Simulation summary

optB88-vdW//rev-vdW-DF2 gives the conversion of H2O* + O* into 2 OH* on the Rh(100) slab (remark: the same calculation in rev-vdW-DF2 missed its lab check; the saddle is mainly another motion than the bond's breaking; the top lies below the separated reactants or products) an activation barrier from reactants adsorbed at infinite separation of -0.09 eV. rev-vdW-DF2 gives the formation of Hhfac* and NH2* from hfac* and NH3* on Ir(100) (Hhfac: hexafluoroacetylacetone (enol), hfac: hexafluoroacetylacetonate) (remark: this method missed its lab check; a lower minimum lies just before the saddle) an activation barrier from reactants adsorbed at infinite separation of 0.90 eV. rev-vdW-DF2 predicts that the Langmuir–Hinshelwood step Al(CH3)3Cl* + NiCl* → Al(CH3)2Cl* + Ni(CH3)Cl* on Ni(111) (remark: this method missed its lab check; a bond is so stretched that an adsorbate may be little more than its pieces; the path may rise further; the path may not begin at the reactant's pose; only an estimate, as no saddle converged) has an activation barrier from reactants adsorbed at infinite separation of 0.13 eV. optB88-vdW//rev-vdW-DF2 predicts that MoO(OH)Cl2_ads + H_ads → MoOCl2_ads + H2O_ads on mixed Mo/Si-terminated tetragonal MoSi2(110) (remark: the same calculation in rev-vdW-DF2 missed its lab check; the saddle is only one stage's, and another may be higher; DFT didn't follow the whole path) has an activation barrier from reactants adsorbed at infinite separation of 1.47 eV. rev-vdW-DF2 gives the elementary step NH3(ads) + Br(ads) → NH2(ads) + HBr(ads) on C54-TiSi2(131) (Si/Ti termination, axes a < b < c) (remark: this method missed its lab check) an activation barrier from reactants adsorbed at infinite separation of 2.17 eV. RPBE//rev-vdW-DF2 predicts that the reaction ZrHCp2Cl* + H* → ZrCp2Cl* + H2* on Al-terminated D023-ZrAl3(110) has an activation barrier from reactants adsorbed at infinite separation of 1.19 eV.